First-principles data

[r2SCAN+D3(BJ)] GaN, film with its surfaces parallel to the (110) planes, t ≈ 10 Å, outermost Ga atoms replaced with In: VBM depth below vacuum = 4.76 eV